| Compound | Symmetry | System | Method | Remark | Result |
|---|---|---|---|---|---|
| Ca2AgGa | Amm2 | (010) surface, 6.1 Å film | PBE | - | density of states within about 0.2 eV of the Fermi energy 0.777 states/eV per atom |
| RbZrFeAs2(100) surface | I-4m2, #119 | 8.4 Å thick film | PBEsol | - | density of states within about 0.2 eV of the Fermi energy 0.611 states/eV per atom; spin polarization ratio near the Fermi energy -69.85 %; largest local magnetic moment (spin contribution) 2.342 Bohr magnetons |
| HfZrCN | P2_1/m, #11 | - | PBE | - | density of states within about 0.2 eV of the Fermi energy 0.249 states/eV per atom |
| CrCS | Pmn2_1, #31 | - | WC | doubtful: the cell's symmetry or starting geometry may have kept it from a lower structure | density of states within about 0.2 eV of the Fermi energy 0.638 states/eV per atom |
| Ta2BP | - | thin (11-20)-oriented layer, approximately 8 Å thick, indexed in the ordered unit cell, with C on the outermost B sites | PBEsol | - | density of states within about 0.2 eV of the Fermi energy 0.547 states/eV per atom |
| TaW | - | thin (010)-oriented layer, around 12 Å thick, {110} surface in the parent cubic setting, substitutional Ti on the outermost Ta sites | PBE | - | density of states within about 0.2 eV of the Fermi energy 1.192 states/eV per atom; spin polarization ratio near the Fermi energy -1.15 %; largest local magnetic moment (spin contribution) 0.078 Bohr magnetons |
| AlCu(110) surface | P4/mmm, #123 | 18.0 Å thick film | PBE | - | density of states within about 0.2 eV of the Fermi energy 0.339 states/eV per atom |
| AgO | - | thin (101)-oriented layer, approx. thickness 8 Å, Se instead of the outermost O | PBEsol | - | density of states within about 0.2 eV of the Fermi energy 0.373 states/eV per atom |
| VCl3 | R-3, #148 | atomically thin sheet, 2 ML | revPBE | - | density of states within about 0.2 eV of the Fermi energy 0.983 states/eV per atom; spin polarization ratio near the Fermi energy 100 %; largest local magnetic moment (spin contribution) 1.822 Bohr magnetons |
| RuIrSi2 | - | thin (110)-oriented layer, approx. thickness 15 Å, Co instead of the outermost Ru | r2SCAN | - | density of states within about 0.2 eV of the Fermi energy 0.452 states/eV per atom |
| Fe4Ni(110) surface | I4/m, #87 | 4.5 Å thick film | PBE | - | density of states within about 0.2 eV of the Fermi energy 1.276 states/eV per atom; spin polarization ratio near the Fermi energy -68.29 %; largest local magnetic moment (spin contribution) 2.890 Bohr magnetons |
| TiSiGe | P2/c | (001) surface, 9.0 Å film | r2SCAN | - | density of states within about 0.2 eV of the Fermi energy 0.512 states/eV per atom |
| Pd(001) surface | Fm-3m, #225 | 15.5 Å thick film | WC | - | density of states within about 0.2 eV of the Fermi energy 2.172 states/eV per atom |
| LiCdPtSn | F-43m, #216 | - | r2SCAN | - | density of states within about 0.2 eV of the Fermi energy 0.256 states/eV per atom; mean magnitude of the group velocity on the Fermi surface 10.22 10⁵ m/s |
| AlTaCSi(11-20) surface | R3m, #160 | 7.6 Å thick film | revPBE | - | density of states within about 0.2 eV of the Fermi energy 0.209 states/eV per atom |
| Ta2WN3 | - | thin (10-10)-oriented layer, approximately 9 Å thick, indexed in the ordered unit cell, with P on the outermost N sites | PBE | - | density of states within about 0.2 eV of the Fermi energy 0.553 states/eV per atom |